Formula, Symmetry, System, Theory, Remark, Result
rutile GeO₂, -, "Ru atom occupying a Ge lattice site (Ru_Ge), most stable geometry for each charge state", HSE, the supercell may bias an open shell's anisotropy; not checked against measurements, "lowest eigenvalue of the elastic dipole tensor in charge state +1, with the Fermi level at the VBM (positive for lattice expansion) 3.7 eV; middle of the three eigenvalues of the elastic dipole P, charge state q = +1, Fermi level pinned at the VBM, P > 0 for expansion 8.3 eV; maximum eigenvalue of the elastic dipole tensor Pij for q = +1 and EF = E_VBM (positive = expansive) 9.0 eV"
Ti₅P₃, "Pnma, #62", -, RPBE//rev-vdW-DF2, not checked against measurements, formation energy (from solid Ti and black phosphorus) -1.1 eV atom⁻¹
Al₃Nb, "I4/mmm, #139", "Al on the Nb site (Al_Nb), tetragonal D0_22-ordered, space group I4/mmm (No. 139)", r²SCAN + defect scattering theory, "not checked against measurements; only the initial slope, as a whole at.% may add far less; may not be converged with the cell's size", "isotropic average of the dilute-limit defect resistivity per at.% 250 μΩ cm per at.%; dρ_0,a/dc (c → 0) 289 μΩ cm per at.%; out-of-plane (c-axis) residual resistivity per at.%, dilute limit 173 μΩ cm per at.%"
low quartz (SiO₂), -, "Cr atom occupying a Si lattice site (Cr_Si), charge -1, spin 3/2, about C2 symmetry, nucleus: Si with 4 O at 1.57 to 1.63 Å, 3.2 Å from the atom with the most spin, mean of 2 alike", HSE, -, Voronoi spin population of the atom 0.008 electrons; spin-up minus spin-down s occupation in the atom's PAW sphere 0.003 electrons; p-projected spin magnetization within the atom's PAW sphere 0.004 electrons; d-projected spin magnetization within the atom's PAW sphere 0.002 electrons